[r2SCAN+rVV10] InSn2Te4 (I-42d, #122): volume-normalized absorption cross section of a small nanosphere in water (400–700 nm) = 10 μm²/μm³, volume-normalized absorption cross section of a small nanosphere in water (700–1350 nm) = 2.9 μm²/μm³